Computed values

Compound; Case; Theory; Remark; Result
hydroxylated monoclinic HfO2(-111), with 2.3 terminal OH and 2.3 bridging OH per nm²; "reaction O-[C3H9Si]* + HfCl4 → O-HfCl3* + [C3H9Si]Cl at a full inhibitor layer of (dimethylamino)trimethylsilane (bound by SiMe3(NMe2) + H* → SiC3H9* + C2H7N; 3.1 per nm²), 1.31 nm² cell"; r2SCAN+rVV10; not checked against measurements; overall reaction energy, separated reactants to separated products -0.55 eV
pristine (100) surface of TiN; "reaction C7H5O2* → C7H5O* + O* at a full inhibitor layer of benzoic acid (bound by PhCOOH → C7H5O2* + ½ H2; 5.6 per nm²), 1.78 nm² cell"; optB88-vdW//r2SCAN+rVV10; "r2SCAN+rVV10 missed its lab check on layers' densities and losses; the products may lie far above their lowest places"; reaction energy ΔE, products in the adsorbed state 2.30 eV
amorphous SiO2 with 4.1 OH/nm²; "reaction C6H6O3P* + H* → PhPO3H2 at a full inhibitor layer of phenylphosphonic acid (bound by PhPO3H2 + OH* → PC6H6O3* + H2O; 3.4 per nm²), 1.45 nm² cell"; HSE06-D3(BJ)//r2SCAN+rVV10; "r2SCAN+rVV10 missed its lab check on layers' densities and losses; one patch of a glass that a learned potential made; the slab has a lower form"; "reaction energy ΔE, products in the adsorbed state 2.24 eV; reaction energy to the separated products 3.72 eV; energy required to desorb the gaseous product 1.49 eV"
clean (111) surface of copper; "reaction RuO4 → RuO3* + O* at a full inhibitor layer of octylphosphonic acid (bound by OctPO3H2 → PC8H18O3* + ½ H2; 5.4 per nm²), 1.48 nm² cell"; rev-vdW-DF2//r2SCAN+rVV10; "not checked against measurements; the inhibitors move aside, over an unknown barrier"; ΔE, separated reactants → adsorbed products 1.17 eV
Ru(0001) with a (2×2) overlayer of 0.25 ML O in hcp hollow sites; "reaction Ru(tmm)(CO)3 → C7H5O3Ru* + H* (by C-H scission, on the surface's metal atoms; Ru(tmm)(CO)3 = tricarbonyl(trimethylenemethane)ruthenium) at a full inhibitor layer of (dimethylamino)trimethylsilane (bound by SiMe3(NMe2) → SiC3H9* + C2H6N*; 1.1 per nm²), 1.76 nm² cell"; rev-vdW-DF2//r2SCAN+rVV10; "not checked against measurements; no path to this product was searched; the inhibitors move aside, over an unknown barrier"; ΔE, separated reactants → adsorbed products -1.47 eV
NH2/NH-terminated amorphous Si3N4 (4.3 NH2/nm², 4.3 NH/nm²); reaction N-H* + Ir(MeCp)(chd) → N-Ir(chd)* + MeCpH (Ir(MeCp)(chd) = (1,3-cyclohexadiene)(methylcyclopentadienyl)iridium), 1.16 nm² cell; ωB97M-V//r2SCAN+rVV10; "not checked against measurements; includes a surface proton's move; its edge-sharing tetrahedra may be unusually reactive; one patch of a glass that a learned potential made; the slab has a lower form"; "ΔE, separated reactants → adsorbed products 0.34 eV; overall reaction energy, separated reactants to separated products 0.99 eV; energy required to desorb the gaseous product 0.65 eV"
clean (110) surface of tungsten; "reaction MoO2(acac)2 → MoO(acac)2* + O* (MoO2(acac)2 = bis(acetylacetonato)dioxomolybdenum) at a full inhibitor layer of butanethiol (bound by BuSH → C4H9S* + ½ H2; 6.1 per nm²), less one molecule per cell,, 1.48 nm² cell"; r2SCAN+rVV10; "not checked against measurements; the inhibitors move aside, over an unknown barrier; the reference layer relaxed to a lower form"; ΔE, separated reactants → adsorbed products 0.95 eV
2×1 reconstruction of Si(100) with one NH2 and one H coadsorbed on each dimer and NH2 at the same end of every dimer in a row; "reaction N-H* + HfCl4 → N-HfCl3* + HCl at a full inhibitor layer of butanethiol (bound by BuSH + NH2* → C4H9S* + NH3; 3.4 per nm²), less one molecule per cell,, 1.18 nm² cell"; HSE06-D3(BJ)//r2SCAN+rVV10; not checked against measurements; "ΔE, separated reactants → adsorbed products -0.36 eV; overall reaction energy, separated reactants to separated products -0.02 eV"